{"formula": "6-fold site of α-AlF3(01-12)", "case": "ligand transfer F* + Si(CH3)4 → CH3* + SiF(CH3)3, which hands CH3 to a top Al atom (originally bonded to 6 F), cell area 1.92 nm²", "xc": "r2SCAN+rVV10", "remark": "the product has a lower form", "r(C-Al) in the product, atoms meant to bond [angstrom]": 2.58}